Computed values

We ran r2SCAN meta-GGA on KBaAgVSe4 (space group #82) (remark: without LO-TO splitting) and found that its highest optical phonon frequency at Γ is 321 cm⁻¹.
We ran WC on VMo2N3 (space group R32) and found that its average DOS within approximately ±0.2 eV of the Fermi level is 0.505 states/eV per atom.
We ran AM05 on TiNbVW (space group F-43m) (at 6 GPa) and found that its atomic volume is 15 Å3/atom.
When Ti4NiZn (space group P4/mmm) is calculated with BEEF-vdW, the theoretical band-gap energy is 0.0 eV.
When Ti3Ga (space group #221) is calculated with WC, the average DOS within approximately ±0.2 eV of the Fermi level is 0.979 states/eV per atom.
When Zn6S5O (space group #6) is calculated with SevenNet-0 (machine-learned potential) (remark: without LO-TO splitting), the highest optical phonon frequency at Γ is 378 cm⁻¹.
When CdSn2O5 (space group #63) is calculated with r2SCAN meta-GGA, the electron effective mass is 0.22 m_e.
When Zn2Ge2P2SbAs (space group #1) is calculated with GGA-PBEsol (remark: without LO-TO splitting), the highest optical phonon frequency at Γ is 360 cm⁻¹.
We ran PET-OMat-S (machine-learned potential) on MgCu4Te2Se3 (space group #1) and found that its ΔE_f is -0.2 eV atom⁻¹.
We ran BEEF-vdW on CrReNi8 (space group P4/m) and found that its atomic volume is 11 Å3/atom.
When Be4S3O (space group #38) is calculated with HSE06 hybrid DFT, the theoretical band-gap energy is 3.4 eV.
When YBS3 (space group #12) ((001)-plane biaxial strain: +1.5%) is calculated with PET-OMAD-S (machine-learned potential), the atomic volume is 18 Å3/atom.
When W3Fe (space group R-3m) is calculated with GGA-PBEsol, the C33 is 485.4 GPa, the C44 is 106.1 GPa, the largest atomic spin magnetic moment is 1.898 μB, the Hill-averaged Poisson ratio is 0.317, the longitudinal sound velocity v_l (polycrystalline) is 5.077 km s⁻¹ and the S-wave velocity of the polycrystalline material is 2.626 km s⁻¹.
When AuCu (space group #187) is calculated with GGA-PBEsol (remark: without LO-TO splitting), the highest optical phonon frequency at Γ is 220 cm⁻¹.
When CoSn4 (space group Ccce) (on the lattice of AuSn4) is calculated with r2SCAN meta-GGA (remark: doubtful; without LO-TO splitting), the highest optical phonon frequency at Γ is 167 cm⁻¹.
When ordered MgTe0.5S0.5 (space group #115) is calculated with vdW-DF3-opt2, the ΔE_mix vs. F-43m MgTe and F-43m MgS is 49.59 meV atom⁻¹.
We ran GGA-PBEsol on CsRbAu2Te2Se4 (space group #5) and found that its electron effective mass is 0.26 m_e.
We ran PET-OMat-S (machine-learned potential) on ZrNi2Ag3 (space group P6/mmm) and found that its bulk modulus B is 121 GPa.
We ran r2SCAN+D3(BJ)-ATM on BaBiAsB2O7 (space group #146) and found that its atomic volume is 13 Å3/atom.
When SeS2 (space group #5) (uniaxial strain ∥ [010]: +1%) is calculated with rev-vdW-DF2 (remark: doubtful: it relaxed to a cell whose proportions differ from the given one's by over 8%), the energy relative to the unstrained structure is 0.073 meV atom⁻¹ and the uniaxial tensile stress (negative in compression) is 0.115 GPa.
When Ga2BP3 (space group #36) ([010] axis strained by +1.5%, remaining dimensions unchanged) is calculated with r2SCAN meta-GGA, the lowest ω_opt(Γ) (< 0 if imaginary) is 102.9 cm⁻¹, the ⟨ε_∞⟩ is 9.778 and the directionally averaged long-wavelength refractive index is 3.127.
We ran HSE06 hybrid DFT on Ba4ZnCd (space group Cmmm) (-1.5% biaxial strain in the (001) plane) and found that its lowest ω_opt(Γ) (< 0 if imaginary) is 38.23 cm⁻¹.
We ran optB88-vdW on Mg2HfO4 (space group #12) and found that its atomic volume is 13 Å3/atom.
We ran optPBE-vdW on spinel Mg2SiO4 and found that its theoretical minimum direct band gap is 4.980 eV. Measurements on Mg2SiO4 (forsterite, Pnma) find a band gap of 8.8 eV (298 K, approximate value).
When La3As2Bi (space group #164) is calculated with r2SCAN meta-GGA, the average DOS within approximately ±0.2 eV of the Fermi level is 0.106 states/eV per atom, the shear modulus (VRH average) is 37.45 GPa, the polycrystalline Young's modulus (Hill) is 93.62 GPa, the C11 is 107.9 GPa, the C12 is 33.51 GPa and the C13 is 44.78 GPa.
We ran PET-OMat-S (machine-learned potential) on Na2AcYTeS3 (space group #6) and found that its bulk modulus B is 35 GPa.
We ran GGA-PBEsol on ZnTlAsSe (space group R3m) and found that its atomic volume is 26 Å3/atom.
When ZrTi2N (space group Cmmm) is calculated with HSE06 hybrid DFT, the ΔE_f is -1.1 eV atom⁻¹.
We ran HSE06 hybrid DFT on Hf2GaO (space group #194) and found that its atomic volume is 15 Å3/atom.
When In2B4As3Bi3 (space group #156) is calculated with r2SCAN meta-GGA, the ΔE_f is 0.4 eV atom⁻¹.
When ScZrRuCo (space group P4mm) is calculated with HISS, the atomic volume is 16 Å3/atom.
We ran GGA-PBEsol on Sr2PdPtH8 (space group C2/m) and found that its electron effective mass is 0.29 m_e.